Compound  Symmetry  Method  Result
BaCaPtO3  C2/m  r²SCAN  calculated energy band gap 1.1 eV
ScAu2Ge  Cmcm  r²SCAN  small-sphere absorption in water over the 400–700 nm range 12 μm²/μm³; small-sphere absorption in water over the 700–1350 nm range 4.2 μm²/μm³
YbCdGe (ytterbium cadmium germanide)  No. 189  r²SCAN  Yb 5d PDOS at E_F (states/eV/Yb atom) 0.093; Yb 4f PDOS at E_F (states/eV/Yb atom) 0.24; Cd 4d PDOS at E_F (states/eV/Cd atom) 0.003; Ge 4s PDOS at E_F (states/eV/Ge atom) 0.008; Ge 4p PDOS at E_F (states/eV/Ge atom) 0.058
NaUBr6 (sodium uranium bromide)  No. 5  r2SCAN+U shifted to the HSE06 gap  lowest photon energy with direct absorption coefficient α_dir ≥ 1 μm⁻¹ 2.89 eV; calculated absorption onset relative to the band gap 0.05 eV; lowest photon energy with direct absorption coefficient α_dir ≥ 10 μm⁻¹ 3.01 eV; direct-transition absorption coefficient α(589 nm) 0.00 per μm; ideal solar cell efficiency for a 0.5 μm thick absorber with direct absorption only 6.0 %